{"compound": "BC8 elemental silicon", "system": "substitutional Bi (BiSi), x_Bi = 3.12%", "method": "r2SCAN", "cell parameter a [Å]": 6.698, "average nearest-neighbor distance at the 4-coordinate dopant site [Å]": 2.682, "volumetric strain based on volume per atom [%]": 2.223}
{"compound": "Sr₃Au₂Sn₃Pb intermetallic", "space_group": "Cm, #8", "method": "SOGGA", "electronic density of states near the Fermi level (within about 0.4 eV) [states/eV per atom]": 0.417, "excess enthalpy over a mechanical mixture of C2/m Sr₃Au₂Sn₄ and C2/m Sr₃Au₂Pb₄ [meV/atom]": 5.816}
{"compound": "1T-titanium(IV) sulfide", "system": "F-for-S substitution (FS), 1/18 substitution", "method": "LDA", "substitutional energy [eV]": -2.46}
{"compound": "calcium nitride chloride", "space_group": "P6₃/mmc, #194", "system": "(112̄0) surface plane, 5.4 Å thick layer", "method": "r2SCAN", "γ_surf [J/m2]": 1.08}